Computed values

compound & space group & case & functional & remark & result \\
\hline
bismuth oxyselenide (Bi2O2Se) & I4/mmm & Re atom occupying a Bi lattice site, sublattice concentration 1/18 & r2SCANh & doubtful & calculated widest gap near the Fermi level 0.661 eV \\
WCo2Ni & - & slab model of the (100) surface, ~9 Å slab cut parallel to {110} of the tetragonal parent structure, with Fe occupying the outermost Co sites & DFT-PBEsol & - & density of states within about 0.2 eV of the Fermi level 1.259 states/eV per atom; spin polarisation near the Fermi level -24.78 %; largest spin moment on one atom 2.143 μB \\
PtTeCl2 & - & neutral Te vacancy defect in a sheet, 32-atom supercell & DFT-PBEsol & doubtful & electron affinity 5.14 eV \\
SrLu2O4 & I41/amd & - & DFT-HSE06 & - & calculated widest gap near the Fermi level 4.906 eV; calculated gap between filled and empty levels 4.906 eV \\
Ca2CdO3 & Immm & (001) surface, 20.0 Å film & r2SCAN+D3(BJ) & - & electron affinity 1.54 eV \\
ordered K0.5Rb0.5CdF3 & Fm-3m & - & AM05 & doubtful & hole mass (harmonic mean over directions) 0.953 m_e \\
ordered Sn0.375Ge0.375Si0.25 & Pm & Sb atom occupying a Sn lattice site (next to 1 Ge, 1 Si and 2 Sn), sublattice concentration 1/12 & vdW-DF2 & - & calculated gap between filled and empty levels 0.000 eV \\
Y3Ag2In (101) & P4/mmm & 6.8-Å-thick slab & DFT-r2SCAN & - & work function 3.46 eV \\
Sn4PtS8Se2 & Cm & ultrathin sheet, number of layers: 1 & HSE06+D3(BJ) & - & calculated band gap 2.05 eV \\
NaCuBrI (11-20) & P3m1 & 10.8-Å-thick slab & HISS & doubtful: it includes the strain energy of another functional's geometry & surface energy 0.10 J/m² \\
L12 VCo3 & - & Fe atom occupying a Co lattice site, sublattice concentration 1/24 & DFT-r2SCAN & doubtful: the cells may be in different spin or electronic states, so their differences needn't come from the stated change & lattice constant a 3.518 Å; mean distance from the doped site to its 12 nearest neighbours 2.504 Å; change in volume per atom 3.683 % \\
Sr4RuFe3O12 & P4/mmm & neutral B at an interstitial site, 40-atom supercell, referenced to the pure elements & MS1 & doubtful: it includes the strain energy of another functional's geometry & defect formation energy 0.32 eV \\
TaW2S6 & Cm & - & rVV10 & - & volume 18.9 Å³ per atom \\
La2Ni4GeP3 & P4mm & neutral La vacancy (next to 4 Ge, 4 La, 8 Ni and 6 P), 30-atom cell, from the pure elements & DFT-PBEsol & - & defect formation energy 4.48 eV \\
Na2TiTeO6 & R-3 & - & DFT-r2SCAN & - & lattice constant a 5.372 Å; lattice constant c 13.19 Å \\
W2TiSi2C5 & R3m & Ge substituting for C (site 3 of 5), 1 in 20 & r2SCAN+D3(BJ)-ATM+SOC & - & density of states within about 0.4 eV of the Fermi level 0.366 states/eV per atom \\
AgCdHgBSe4 & I-4 & - & PET-MAD-S 1.6 (machine-learned potential) & - & bulk modulus 59 GPa \\
Y5Rh2Au & Fmmm & Cd substituting for Au, 1 in 4 & DFT-r2SCAN & - & density of states within about 0.4 eV of the Fermi level 0.826 states/eV per atom \\
CaCoF4 & I41/a & (101) surface, 9.4 Å film & HISS & - & ionization potential 7.30 eV \\
HfWZn4 & F-43m & neutral Zn-on-W antisite, 24-atom cell & DFT (LDA) & - & density of states within about 0.4 eV of the Fermi level 0.444 states/eV per atom \\
hexagonal YGaO3 & P63cm & Cu atom occupying a Ga lattice site, sublattice concentration 1/6 & DD-r2SCANH & doubtful & calculated widest gap near the Fermi level 3.232 eV \\
AuAgIn & I4mm & - & DFT-PBEsol & - & bulk modulus 104 GPa \\
FeTi2Si2 & C2/m & Ga atom occupying a Si lattice site (next to 3 Fe, 1 Si and 5 Ti), sublattice concentration 1/12 & HISS & doubtful: the average over energy may be far from the value at the Fermi level itself, and can even change the other way & density of states within about 0.4 eV of the Fermi level 0.278 states/eV per atom \\
LiAgCl2 & P-4m2 & neutral Ag self-interstitial, 32-atom supercell & DFT-HSE06 & - & calculated widest gap near the Fermi level 2.471 eV; calculated gap between filled and empty levels 0.676 eV; net spin moment of the cell 1 μB; largest spin moment on one atom 0.132 μB \\